First-principles data

r2SCAN+rVV10 gives ordered InAs0.2P0.8 (R3m, No. 160) a ΔEf of -0.35 eV/atom.

r2SCAN+U gives CoRh3O6 (R3, No. 146) a ΔEf of -1.04 eV/atom.

r²SCAN gives AgRuTaO5 (P2_1/c, No. 14) a ΔEf of -1.78 eV/atom.

In experiments on Ni2Al3 (hexagonal, P-3m1), the formation enthalpy is -282.4 kJ/mol (298 K). r²SCAN gives Ni2Al3 (I4/mmm) a ΔEf of -0.53 eV/atom.

r2SCAN+rVV10 predicts that AgSc2O2(PO4) (Pna2_1, No. 33) has a ΔEf of -2.87 eV/atom.

r2SCAN+rVV10 predicts that ScOBr (R-3m) has a ΔEf of -3.07 eV/atom.

r2SCAN+rVV10 gives MoSn3As6 (P2_1, No. 4) (NSP calculation) a ΔEf of -0.08 eV/atom.

r²SCAN gives YIrC2 (Amm2, No. 38) a ΔEf of -0.39 eV/atom.

r²SCAN predicts that Nb3VBe4B4 (P-6m2) has a ΔEf of -0.64 eV/atom.

r²SCAN gives SrW5Si3 (Pmm2, No. 25) a ΔEf of -0.17 eV/atom.

r²SCAN predicts that TiWC2 (P63/mmc) has a ΔEf of -0.59 eV/atom.

r2SCAN+rVV10 gives Y2TiSnO6 (P2_1/m, No. 11) a ΔEf of -3.24 eV/atom.

Measurements on TiF4 (amorphous) find a formation enthalpy of -3.4188 eV/atom (298 K). r2SCAN+U+rVV10 gives TiF4 (I4/mmm, No. 139) a ΔEf of -3.54 eV/atom.

r2SCAN+rVV10 gives Cu2CoSe3 (I4/mmm) a ΔEf of -0.10 eV/atom.

r2SCAN+rVV10 gives AgCu2AsO4 (P1, No. 1) a ΔEf of -0.86 eV/atom.

r²SCAN gives BaFe2GeSe6 (P4/mbm, No. 127) a ΔEf of -0.59 eV/atom.

r²SCAN predicts that YFeScCrN4 (C2/m, No. 12) has a ΔEf of -1.25 eV/atom.

r²SCAN gives YGa3Ge (Pnma, No. 62) a ΔEf of -0.48 eV/atom.

r²SCAN gives Li2Ag5F12 (P-1) a ΔEf of -1.63 eV/atom.

r²SCAN gives Ge2N (Cc) a ΔEf of -0.01 eV/atom.

r2SCAN+rVV10 predicts that SnIrTeSe6 (P-1) has a ΔEf of -0.23 eV/atom.

r²SCAN predicts that Lu2TeO6 (C2/c, No. 15) (NSP calculation) has a ΔEf of -2.65 eV/atom.

r2SCAN+rVV10 predicts that La2Mg2Te5 (P-4m2, No. 115) has a ΔEf of -1.47 eV/atom.

r2SCAN+rVV10 gives Zr2PtSb4 (P2_1/m, No. 11) a ΔEf of -0.66 eV/atom.

r²SCAN gives Mo2FeAl8 (C2/m, No. 12) a ΔEf of -0.28 eV/atom.

r²SCAN gives Sr2MoOS3 (P21) a ΔEf of -2.00 eV/atom.

r2SCAN+rVV10 predicts that CaHgTe2 (P-42_1m, No. 113) has a ΔEf of -0.95 eV/atom.

r2SCAN+U predicts that Ga3VO6 (C2/c, No. 15) has a ΔEf of -2.27 eV/atom.

r2SCAN+rVV10 predicts that YZr4O3N3I4 (Pmm2) has a ΔEf of -2.26 eV/atom.

r2SCAN+U predicts that NbVF6 (P2/c, No. 13) has a ΔEf of -3.15 eV/atom.

r2SCAN+rVV10 predicts that LaThC (R3m, No. 160) has a ΔEf of -0.25 eV/atom.

r2SCAN+rVV10 predicts that In4Bi3Sb (P4mm, No. 99) has a ΔEf of -0.03 eV/atom.